Simulation summary

crystal & symmetry & theory & mean electron effective mass [electron masses] \\
\hline
Co$_{3}$MnO$_{8}$ & P6$_{3}$mc & r2SCAN+U & 12.00 \\
CsRbK$_{2}$OBr$_{2}$ & I4mm & r2SCAN+rVV10 & 0.42 \\
Ca$_{4}$SiP$_{4}$ & P$\bar{4}$3n & r2SCAN meta-GGA & 0.93 \\
CeIn$_{2}$GaI$_{6}$ & R3 & r2SCAN+U & 36.00 \\
NaFeP2O8 & P-1 & r2SCAN+U & 27.00 \\
Ca$_{2}$SnS$_{4}$ & Ama2 & r2SCAN+rVV10 & 0.83 \\
LiMnInCl$_{4}$ & P2$_{1}$/m & r2SCAN+U+rVV10 & 1.90 \\
Fr$_{2}$Mg$_{2}$Po$_{3}$ & C2/m & r2SCAN+rVV10 & 0.17 \\